Calculated properties

Crystal  Symmetry  Theory  Result
AgCu intermetallic  R-3m  PET-OMat-S (machine-learned potential)  enthalpy of formation 0.09 eV/atom
In3GaTe2Se2  Cm  HSE06+D3  theoretical energy gap 0.62 eV